Crystal; Symmetry; System; Functional; Calculated Eg (direct) [eV]
CGe; R-3m, no. 166; under biaxial strain of -1% in the (0001) plane; HSE12s; 2.954
O8SiSn3; Immm, no. 71; -; HSE06 hybrid DFT; 3.388